crystal  space group  theory  result
orthorhombic NbNiSi  Cmcm  r2SCAN  theoretical density 7.64 g/cm^3; energy above the convex hull of competing phases 68 meV per atom; cohesive energy (E_coh) 5.94 eV atom⁻¹; density of states at the Fermi level 0.49 per eV per atom
monoclinic Sr4ON2  P2/m  r2SCAN  largest site-resolved magnetic moment 0.25 μ_B; Js 0.00 T; modulus of the electron spin polarization P(EF) 0.00 %; ferromagnetic stabilization energy relative to the lowest competing magnetic order -73 meV per magnetic atom